MoScSr2O6 (space group P21/c) | r2SCAN+U (remark: without LO-TO splitting) | top zone-centre optical mode 810 1/cm
AlNdGe2O7 (space group P21/c) | r²SCAN (remark: without LO-TO splitting) | top zone-centre optical mode 931 1/cm
TiScLa2O6 (space group P21/c) | r2SCAN+U (remark: without LO-TO splitting) | top zone-centre optical mode 672 1/cm
Al2Se2S (space group C2/m) | r2SCAN+rVV10 (remark: without LO-TO splitting) | top zone-centre optical mode 456 1/cm